Calculated properties

formation of Mo(OH)* and O* from MoO(OH)* on the Mo/N-terminated β-Mo2N(001) slab by rev-vdW-DF2 -> transition-state Mo–O bond length for the bond being broken 2.82 Å, imaginary frequency of the transition state (magnitude, rigid slab) 75 cm^-1, net QTAIM charge on the adsorbate in the transition state -0.70 e, zero-point energy correction to the forward activation energy -0.05 eV
CuAu-I ordered In0.5Ga0.5As, Va_In, chemically ordered alloy, most stable configuration at every charge state by HSE06 (remark: it may have changed its form; not checked against measurements) -> ΔE_form (+2% biaxial strain, (001) plane, q = -2, EF at VBM) 300 meV